Simulation summary

| Crystal | System | Theory | Remark | NQCC C_Q for Ga-71 [MHz] | Electric field gradient asymmetry parameter |
|---|---|---|---|---|---|
| InGaZnO4 (amorphous, low density, 5.24 g/cm³) | Ga atom (with a share of the trapped electrons; neighbours O at 1.84, 1.91 and 1.91 Å; nearest metal In at 2.67 Å; 1.42 Å from the defect) at an O vacancy (charge 0; the missing O was bonded to 1 In, 1 Ga and 1 Zn; nearest metals In at 1.4 Å, Ga at 1.4 Å, Zn at 2.6 Å, Zn at 3.4 Å and Zn at 3.5 Å) | DFT (r2SCAN) | such values missed their lab check; a learned potential made the glass | -17.0 | 0.66 |